{"formula": "Cu₂TlBSe₄", "sg": "I-4, no. 82", "xc": "r²SCAN", "remark": "doubtful: the gap is so narrow that the bands may be inverted", "harmonic average of the effective mass of holes over crystal directions [m_e]": 0.104}
{"formula": "In5Ga2P7", "sg": "R3m", "xc": "r²SCAN", "harmonic average of the effective mass of holes over crystal directions [m_e]": 0.207}
{"formula": "ZnInGaSe₃Te", "sg": "P1, no. 1", "xc": "WC", "harmonic average of the effective mass of holes over crystal directions [m_e]": 0.221}
{"formula": "ordered Mg₀.₅Cd₀.₂₅Hg₀.₂₅Se", "sg": "I-42m, no. 121", "xc": "LAK", "harmonic average of the effective mass of holes over crystal directions [m_e]": 0.398}